Computed values

- Na7CuMo4O16 (P2/m): r2SCAN formation energy -2.12 eV/atom
- Ti4Os5Ge (P21/m), (10-1) surface: r2SCAN surface energy 3.08 J/m2
- Li6CdTe4 (Fd-3m): r²SCAN+rVV10 formation energy -0.95 eV/atom
- LaTaO4 (C2/c): HSEsol theoretical least direct gap 5.76 eV, density 7.93 g/cm³, energy above competing phases 9 meV/atom
- Ca2CrN3 (P-1), (110) surface: r2SCAN (remark: on (110), with the saddle 0.78 eV below the gas) barrier to splitting gaseous NH3 in r2SCAN 0.00 eV
- Cs12LiAg5BiTa5Te20Se4 (F222): r²SCAN+rVV10 net magnetic moment 0.00 μB/atom
- Hf4Ti10N15 (P4/n): r2SCAN formation energy -1.89 eV/atom
- YHfN2 (P63/mmc): r2SCAN theoretical band gap 0.00 eV
- Cu2V2Mo7S18 (C2/m): r2SCAN bulk modulus 68 GPa
- KCuPtS3 (C2/m): HSE06 theoretical band gap 1.75 eV
- Ni7FeO8 (Fm-3m): r²SCAN+U volume 9.3 Å³/atom
- Mo2GeB2 (Pmmn), (001) surface: r2SCAN work function 4.58 eV